Simulation summary

rhombohedral LaOF | DFT-PBEsol | lowest q = 0 optical phonon frequency ν_opt (minus sign if imaginary): 101.8 1/cm | ε_∞ (isotropic average): 3.666 | directionally averaged long-wavelength refractive index: 1.915 | birefringence Δn (n_e − n_o): -0.080
CrFeO3 (space group R3c), +1% biaxial strain in the (0001) plane | LDA+U | total magnetic moment per atom: 0.00 μB/atom
ScSbSeTe2 (space group P2_1/m), under biaxial strain of -3% in the (001) plane | PBE+D3(BJ) | computed minimum vertical band gap: 0.650 eV
NbSnS4 (space group P-3m1) | PBE+D3(BJ) (remark: without LO-TO splitting) | ω_max(Γ): 376 1/cm
Cd4PTe2Br (space group Pmm2) | PW91 | enthalpy of formation: -0.39 eV per atom
Al3InP4 (space group P-43m), -1% uniaxial strain along [001] | PET-OMAD-S (machine-learned potential) | lowest q = 0 optical phonon frequency ν_opt (minus sign if imaginary): 82.44 1/cm
FeSi2 (space group Fmmm) | DFT-PBE | total magnetic moment per atom: 0.00 μB/atom
GeSi9 (space group R3m) | PET-OMat-S (machine-learned potential) | second-order elastic constant C44: 52.89 GPa | isotropic Poisson ratio (VRH): 0.216 | H_V (empirical estimate): 8.896 GPa | speed of sound (longitudinal, polycrystalline): 7.894 km s⁻¹ | transverse sound velocity v_t of the polycrystalline aggregate: 4.751 km s⁻¹ | Debye temperature Θ_D from the average sound velocity: 569.7 K
alpha-quartz SiO2 (space group P3_221) | rigid-ion Morse (force field) | ΔE (vs. I4/mmm phase): -97.66 meV per atom
TiZrC2 (space group P4/mmm) | revPBE | DOS within ~0.2 eV of E_F: 0.154 states/eV per atom | average Fermi velocity: 4.860 10⁵ m/s | G_VRH: 163.6 GPa | Young's modulus E in the Hill approximation: 394.2 GPa | second-order elastic constant C11: 435.6 GPa | second-order elastic constant C12: 125.5 GPa
SnSi2O6 (space group C2), at 1.5 GPa | DFT-PBE | volume per atom: 14.1 Å^3/atom
Na2LiAs3S6 (space group P2/m) | PET-MAD-S 1.6 (machine-learned potential) (remark: without LO-TO splitting) | ω_max(Γ): 444 1/cm